Simulation summary

Crystal & System & Functional & Remark & Energy relative to the polar Pca21 film [meV per formula unit] \\
\hline
tetragonal (P42/nmc) Hf0.5Zr0.5O2 with Ba on 6.25% of the cation sites and compensating vacancies on 3.12% of the O sites & clamped to the polar phase's (111) plane at -2% biaxial strain, in its own lowest orientation, one quasi-random Hf15Zr15Ba2O62 cell & DFT-PBEsol & the same calculation in r2SCAN+rVV10 missed its lab check; the tetragonal cell is distorted, and is tetragonal only on average & -28.4 \\
Sn:ZrO$_{2}$ in the antipolar Pbca phase, 6.25 cation% Sn & film constrained in plane to the (001) net of the polar phase, biaxially strained by -2%, own lowest-energy orientation, alloy modeled by one Zr$_{30}$Sn$_{2}$O$_{64}$ SQS & DFT-r2SCAN & not checked against measurements & -29.7 \\
tetragonal P42/nmc ZrO$_{2}$ with Nd substituting 6.25% of the cation sites and charge-compensating vacancies on 1.56% of the O sites & film constrained in plane to the (001) net of the polar phase, biaxially strained by -2%, own lowest-energy orientation, alloy modeled by one Zr$_{30}$Nd$_{2}$O$_{63}$ SQS & r2SCAN+rVV10 & this method missed its lab check & -8.8 \\
Al+Nb co-substituted HfO$_{2}$ with the tetragonal P42/nmc structure (cation-site fractions: 6.25% Al, 6.25% Nb) & film constrained in plane to the (001) net of the polar phase, biaxially strained by -2%, own lowest-energy orientation, alloy modeled by one Hf$_{28}$Al$_{2}$Nb$_{2}$O$_{64}$ SQS & HSE06 on r2SCAN+rVV10 geometries & the same calculation in r2SCAN+rVV10 missed its lab check; the tetragonal cell is distorted, and is tetragonal only on average & 11.1 \\
Sc:HfO$_{2}$ in the antipolar Pbca phase, 6.25 cation% Sc, with compensating V_O on 1.56% of O sites & film constrained in plane to the (001) net of the polar phase, biaxially strained by 0%, own lowest-energy orientation, alloy modeled by one Hf$_{30}$Sc$_{2}$O$_{63}$ SQS & DFT-PBEsol & not checked against measurements & -11.7 \\
tetragonal (P42/nmc) HfO2 with In on 6.25% of the cation sites and compensating vacancies on 1.56% of the O sites & clamped to the polar phase's (111) plane at +2% biaxial strain, in its own lowest orientation, one quasi-random Hf30In2O63 cell & HSE06 on r2SCAN+rVV10 geometries & the same calculation in r2SCAN+rVV10 missed its lab check; the tetragonal cell is distorted, and is tetragonal only on average & 29.3 \\
N-doped Pca2₁ ZrO$_{2}$ with N substituting on 3.12% of the anion sublattice and compensating O vacancies on 1.56% of O sites & coherent with the polar phase's (111) plane at +2% biaxial strain, in its own energetically preferred orientation, Zr$_{32}$O$_{61}$N$_{2}$ simulation cell & r2SCAN+rVV10 & not checked against measurements & 0.0 \\
N-doped Pca2₁ Hf$_{0.5}$Zr$_{0.5}$O$_{2}$ with N substituting on 3.12% of the anion sublattice and compensating O vacancies on 1.56% of O sites & film constrained in plane to the (001) net of the polar phase, biaxially strained by -2%, own lowest-energy orientation, alloy modeled by one Hf$_{16}$Zr$_{16}$O$_{61}$N$_{2}$ SQS & DFT-r2SCAN & not checked against measurements & -25.6 \\
antipolar orthorhombic (Pbca) HfO2 with Gd on 6.25% of the cation sites and compensating vacancies on 1.56% of the O sites & clamped to the polar phase's (001) plane at +3% biaxial strain, in its own lowest orientation, one quasi-random Hf30Gd2O63 cell & DFT-PBEsol & not checked against measurements & -24.4 \\
monoclinic (P21/c) ZrO2 with In on 6.25% of the cation sites and compensating vacancies on 1.56% of the O sites & clamped to the polar phase's (001) plane at +2% biaxial strain, in its own lowest orientation, one quasi-random Zr30In2O63 cell & DFT (LDA) & not checked against measurements & -67.8 \\
tetragonal (P42/nmc) HfO2 with Er on 6.25% of the cation sites and compensating vacancies on 1.56% of the O sites & clamped to the polar phase's (111) plane at -2% biaxial strain, in its own lowest orientation, one quasi-random Hf30Er2O63 cell & DFT (LDA) & the same calculation in r2SCAN+rVV10 missed its lab check; the tetragonal cell is distorted, and is tetragonal only on average & 10.0 \\
Hf$_{0.5}$Zr$_{0.5}$O$_{2}$ with the monoclinic P21/c structure, Sc acceptors on 12.5% of the cation sublattice, O-site vacancies (3.12%) providing charge compensation & film constrained in plane to the (001) net of the polar phase, biaxially strained by 0%, own lowest-energy orientation, alloy modeled by one Hf$_{14}$Zr$_{14}$Sc$_{4}$O$_{62}$ SQS & DFT-PBEsol & not checked against measurements & -40.8 \\